compound  case  functional  remark  result
layered hexagonal (held flat) AlN with Sr on 4.17% of the cation sites and Ti on 4.17% of the cation sites  stress-free, one quasi-random Al44Sr2Ti2N48 cell  r2SCAN+rVV10  -  effective coordination number of Al 4.5; mean bond length of Al 1.952 Å; effective coordination number of Sr 5.0; mean bond length of Sr 2.292 Å; effective coordination number of Ti 4.7; mean bond length of Ti 1.996 Å
rocksalt-structured AlN with 4.17% of its cation sites taken by Li and 4.17% by P  cell and ions relaxed to zero stress, single Al44Li2P2N48 SQS cell  r2SCAN+rVV10  -  effective coordination number of Al 5.8; mean bond length of Al 2.011 Å; effective coordination number of P 5.8; mean bond length of P 1.862 Å; effective coordination number of Li 6.0; mean bond length of Li 2.107 Å
polar orthorhombic (Pca21) ZrO2 with Al on 12.5% of the cation sites and compensating vacancies on 3.12% of the O sites  clamped to the polar phase's (001) plane at 0% biaxial strain, in its own lowest orientation, one quasi-random Zr28Al4O62 cell  r2SCAN+rVV10  the best-oriented polar phase is strongly distorted  effective coordination number of Al 5.1; mean bond length of Al 1.890 Å; effective coordination number of Zr 6.3; mean bond length of Zr 2.126 Å; effective coordination number of O 3.1; mean bond length of O 2.088 Å
layered hexagonal (held flat) Al0.75Sc0.25N with Zn on 8.33% of the cation sites and Hf on 8.33% of the cation sites  stress-free, one quasi-random Al28Sc12Hf4Zn4N48 cell  r2SCAN+rVV10  -  effective coordination number of Al 4.4; mean bond length of Al 1.969 Å; effective coordination number of Hf 4.7; mean bond length of Hf 2.082 Å; effective coordination number of Sc 4.8; mean bond length of Sc 2.116 Å
Al,V co-doped antipolar orthorhombic Pbca HfO2 with 6.25% Al and 6.25% V on the cation sites  cell and ions relaxed to zero stress, single Hf28Al2V2O64 SQS cell  r2SCAN+rVV10  -  effective coordination number of Al 5.5; mean bond length of Al 1.964 Å; effective coordination number of Hf 6.8; mean bond length of Hf 2.127 Å; effective coordination number of V 5.3; mean bond length of V 1.910 Å
rock salt Al0.67Sc0.33N with As on 8.33% of the anion sites  stress-free, one quasi-random Al32Sc16N44As4 cell  r2SCAN+rVV10  -  effective coordination number of Al 4.8; mean bond length of Al 2.026 Å; effective coordination number of Sc 5.5; mean bond length of Sc 2.210 Å; effective coordination number of As 5.7; mean bond length of As 2.473 Å